aqueous-phase reaction between NH₂OH and GeH₃(GeH₃) forming GeH₃(ONH₂) and GeH₄, undissociated molecules at 1 mol/L in pure water, no explicit solvent
functional: ωB97M-V/SMD//B3LYP-D4
remark: checked against only a few measurements
Gibbs free energy change for the reaction at 25 °C: 11.5 kJ/mol
electronic reaction energy ΔE: 17.9 kJ/mol

HZO (space group No. 7), substitutional cobalt impurity at the hafnium site, polar orthorhombic phase, Hf and Zr in alternate (001) planes, charge -2, spin 3/2, about C1 symmetry, nucleus: Zr with 7 O at 1.98 to 2.29 Å, 3.6 Å from the atom with the most spin
functional: hybrid DFT (HSE06)
remark: hardly checked against measurements for such a metal; the isotropic part lacks core polarization
b(⁹¹Zr) (axial hf coupling, A∥ = a + 2b): 0.18 MHz

Si(110)-H surface, reaction H* + H* → H2(g) (recombinative desorption) at two top atoms that face each other across a trough (Ge-H and Ge-H), 1.25 nm² cell
functional: transition-state theory on r2SCAN+rVV10
remark: this method missed its lab check on barriers
log10 k (k in s⁻¹) at 400 °C: 0.9
log10 k (k in s⁻¹) at 600 °C: 4.1
log10 k (k in s⁻¹) at 800 °C: 6.1
log10 k (k in s⁻¹) at 1000 °C: 7.5

alpha-alumina (space group No. 167), substitutional vanadium impurity at the aluminum site, net spin 2 μB at charge 0 and 3 μB at charge -1
functional: hybrid DFT (HSE06)
remark: such barriers missed their lab check, and real ones can be far lower
classical activation energy for electron capture at charge 0, from the CC diagram: 0.77 eV
Marcus electron-capture barrier, q = 0: 0.75 eV

As on Ga's site near the interface of Al2O3 on cation-terminated In0.5Ga0.5As(001), 0.6 Å into the In0.5Ga0.5As from interface 1, the upper cation-terminated (001) face of In0.5Ga0.5As against Al2O3, at a site bonded to 2 As + 2 O
functional: hybrid DFT (HSE06)
remark: one site in one model; one charge is only metastable; not converged with the cell's size; this method missed its lab check
0/-2 CTL referenced to the VBM of amorphous Al₂O₃: 3.99 eV
CTL (0/-2) depth below the a-Al₂O₃ CBM: 1.45 eV

amorphous InGaZnO_x (In/Ga/Zn molar ratio 2/3/1), O atom (bonded to 2 In, 1 Ga and 1 Zn at 1.89 to 2.27 Å), defect-free, quenched sample 6
functional: r2SCAN with semicore states
remark: such values missed their lab check; a learned potential made the glass
¹⁷O quadrupolar coupling constant C_Q: -3.16 MHz

hydroxylated α-cristobalite SiO₂(101) with 4.9 single silanols per nm², reaction O-AlMe2* + O3 → O-AlMe(OOOMe)* (oxidant's insertion; following O-H* + AlMe3 → O-AlMe2* + CH4; the grafted Al is bonded to one O and one OH of the surface), 1.63 nm² cell
functional: transition-state theory on rev-vdW-DF2//r2SCAN+rVV10
remark: not checked against measurements; a barrierless path may exist; a lower path may exist; one determinant describes ozone poorly; the surface has already gained unpaired spins
log10 of the rate coefficient in s⁻¹ for crossing the barrier out of the adsorbed state at 100 °C: 11.2
log10 of the rate coefficient in s⁻¹ for crossing the barrier out of the adsorbed state at 200 °C: 11.3
log10 of the rate coefficient in s⁻¹ for crossing the barrier out of the adsorbed state at 300 °C: 11.4
log10 of the rate coefficient in s⁻¹ for crossing the barrier out of the adsorbed state at 400 °C: 11.5

rhenium (space group No. 194), oxygen hopping between interstitial positions, in the slowest direction, within the (001) plane
functional: PBEsol + harmonic transition-state theory on rescaled r2SCAN geometries and vibrations
remark: the same calculation in r2SCAN missed its lab check on diffusivities; reaching this path from the most stable site may cost more
base-10 logarithm of the diffusivity D (m²/s) at 100 °C: -26.2
base-10 logarithm of the diffusivity D (m²/s) at 400 °C: -17.3
base-10 logarithm of the diffusivity D (m²/s) at 800 °C: -13.1
activation energy for diffusion from the Arrhenius slope at 400 °C: 1.49 eV
log10 of the diffusion pre-exponential factor D0 (m²/s) at 400 °C: -6.1

amorphous InGaZnO_x (In/Ga/Zn molar ratio 10/1/1), O atom (bonded to 3 In at 2.06 to 2.15 Å), defect-free, quenched sample 5
functional: r2SCAN with semicore states
remark: such values missed their lab check; a learned potential made the glass
¹⁷O quadrupolar coupling constant C_Q: 5.39 MHz

cubic Y2O3 (space group Ia-3), Ca on Y's site next to Hf on Y's site, charge +1, spin 1/2, on the Y site with 6 O at a mean 2.28 Å and the Y site with 6 O at a mean 2.28 Å, about C1 symmetry, nucleus: O with 4 Y at 2.25 to 2.33 Å, 2.85 Å from the atom with the most spin
functional: r2SCAN on HSE06 geometries
net unpaired spin inside the atomic Voronoi polyhedron: 0.083 electrons

reaction Ni(CH2CHCH2)(Cp)* → Ni(Cp)* + CH2CHCH2* on Si-terminated NiSi2(111) precovered with 5.2 CH2CHCH2 per nm², 1.15 nm² cell
functional: optB88-vdW//rev-vdW-DF2
remark: the same calculation in rev-vdW-DF2 missed its lab check on clean surfaces' barriers; the barrier may be too high, as the path starts above the reactants' lowest state; counts from the reactant's rearranged layer; the top may be too high, as its layer is in a higher form than the reactant's; the search may have missed a lower arrangement of the layer; the path may rise further; a lower path may have been missed; only an estimate, as no saddle converged
TS energy vs. gas-phase reactant: 3.14 eV

nickel monoaluminide (space group No. 221), atomic carbon adsorbed on the (110) surface, unreconstructed, with the step along [1-11], on the vicinal (5 4 -1) surface with terraces 10.5 Å wide, one C per 9.9 Å of step, with C in the terrace's middle, bonded to 2 Ni of the terrace and 2 Al of the terrace
functional: DFT (PBEsol)
remark: converged only to about 0.04 eV
work-function shift Δφ with respect to the clean surface: -0.01 eV

diamond-cubic germanium, boron at an interstitial site, charge +1
functional: PBEsol (partly with r2SCAN force constants) + T-matrix
remark: not checked against measurements; from a small supercell, whose images affect the defect strongly; the host's gap nearly or wholly closes in this functional; the force constants are rough
lowest-lying phonon scattering resonance frequency, phase-shift derived, sharp or broad: 3.2 THz

cyclo-C(CH₂)CHCHCHCH adsorption structure on HfN(100) with Hf/N surface termination
functional: RPBE//rev-vdW-DF2
remark: the same calculation in rev-vdW-DF2 missed its lab check
adsorption energy E_ads (negative = bound): -1.99 eV
reaction energy of formation from gaseous CH₄ and gaseous H₂: 6.44 eV

niobium phosphide (space group No. 109), freestanding (112) thin film (t = 1.09 nm), 10 atomic layers, unlike faces with the top one Nb-terminated, with 3.4 O atoms/nm² adsorbed in an ordered layer on the top face, 300 K, current along [11-1]
functional: RPBE on rescaled r2SCAN geometries
remark: not checked against measurements; for the clean film: functionals differ widely on its moments
ballistic conductance ratio G/G_clean (same crystallographic direction): 0.969

rhombohedral barium titanate (space group No. 160), sodium at an interstitial site, with the pure elements as reservoirs
functional: hybrid DFT (HSE06)
remark: a lower state may be missing; not checked against measurements
formation energy for EF in the middle of the band gap: 1.95 eV
stable charge state q at midgap EF: 1 e
formation energy in the +1 charge state with the Fermi level at the valence band maximum: -0.12 eV

oxygen vacancy with 2 neighboring O replaced by 2 N near the interface between amorphous SiO₂ and amorphous InGaZnO₄ (model 2), 0.5 Å into the amorphous InGaZnO4 from interface 2
functional: hybrid DFT (HSE06)
remark: one site in one model; a metastable level; involves a charge at which two N have bonded as N2 or its anion; the defect moves or rebonds away from this site; a nearby site is lower; a lower state of another sort isn't counted; includes a wider rearrangement of the stack; an unsure charge correction; this method missed its lab check
+5/+4 CTL referenced to the VBM of amorphous InGaZnO₄: 1.49 eV

vanadium aluminum carbide (space group No. 194), vacancy-assisted yttrium migration, on Al's site, paired with a vacancy of Al
functional: optB86b-vdW on r2SCAN geometries
remark: not checked against measurements; the host rearranges differently round the pair and the lone vacancy; in the lowest pair an atom of V has filled the Al vacancy and left its own site empty
impurity–vacancy binding energy (positive if attractive): 0.24 eV

4H-silicon carbide, substitutional nickel impurity at the carbon site, 4H polytype, quasi-cubic (k) C site, neutral
functional: HSE06 (partly with r2SCAN force constants) + T-matrix
remark: not checked against measurements; from a small supercell, whose images affect the defect strongly
lowest-lying phonon scattering resonance frequency, phase-shift derived, sharp or broad: 3.8 THz

amorphous In-Ga-O with In:Ga = 1:1, In atom (bonded to 6 O; 3.52 Å from the defect) at an O vacancy with one H 2.5 Å away (charge -1; as H on metal; the missing O was bonded to 3 In; the metals nearest to the vacant site are In at 1.6 Å, In at 1.9 Å, In at 2.2 Å, Ga at 3.2 Å and In at 3.5 Å)
functional: DFT (r2SCAN)
remark: not checked against measurements; a learned potential made the glass; metals trap two of the electrons, and in HSE06 such forms are almost never as stable as charge +1; without the cell's charged background, about 0.2 eV higher per unit of positive charge; with the core hole its sign may differ
ΔEB(In 1s, initial state) with respect to the pristine-film In average: -0.55 eV
defect-induced initial-state shift in the In 1s binding energy of the same atom: -0.18 eV

amorphous In-Ga-Zn oxide (In:Ga:Zn = 5:1:6), Zn atom (bonded to 4 O; to 5 O without the defect; 2.57 Å from the defect) at an O vacancy (charge 0; the missing O was bonded to 2 In and 2 Zn; nearest metals In at 1.8 Å, In at 1.9 Å, Zn at 2.0 Å, Zn at 2.6 Å and Ga at 3.7 Å)
functional: DFT (r2SCAN)
remark: not checked against measurements; a learned potential made the glass; with the core hole its sign may differ
ΔEB(Zn 1s, initial state) with respect to the pristine-film Zn average: 0.30 eV
defect-induced initial-state shift in the Zn 1s binding energy of the same atom: 0.27 eV

OH⁻ cleavage of Si-C in SiF₃-CH₂NH₂(aq), a cluster model of a low-κ film as made or after plasma, 3 further explicit waters, etchant at 1 mol/L, associative path
functional: DLPNO-CCSD(T)/CBS//B3LYP-D4 plus ωB97M-V/SMD solvation
remark: this method missed its lab check; the change with temperature is unreliable
log10 k (Eyring, per bond, k in s⁻¹, 80 °C, 1 M etchant): -4.2

gas-phase proton-transfer reaction GeHI₃ + HI → GeI₄ + H₂
functional: transition-state theory with Eckart tunneling on CCSD(T)//ωB97X-D3(BJ)
remark: the same calculation in ωB97M-V missed its lab check on rates; its basis overbinds saddles with such heavy atoms, so the barrier is probably too low
decadic logarithm of the reaction rate constant in cm³ per molecule per second at 100 °C in the high-pressure limit: -38.5
decadic logarithm of the reaction rate constant in cm³ per molecule per second at 200 °C in the high-pressure limit: -33.2
decadic logarithm of the reaction rate constant in cm³ per molecule per second at 300 °C in the high-pressure limit: -29.7
decadic logarithm of the reaction rate constant in cm³ per molecule per second at 400 °C in the high-pressure limit: -27.3

Ga-doped tetragonal (P42/nmc) ZrO₂ with Ga on 12.5% of cation sites and compensating vacancies on 3.12% of O sites, clamped to the polar phase's (111) plane at 0% biaxial strain, in its own lowest orientation, one quasi-random Zr28Ga4O62 cell
functional: r2SCAN+rVV10
remark: not checked against measurements; the tetragonal cell is distorted, and is tetragonal only on average
shortest pseudocubic lattice parameter: 5.069 angstrom
intermediate-length cell edge in the pseudocubic setting: 5.098 angstrom
longest edge of the pseudocubic cell: 5.189 angstrom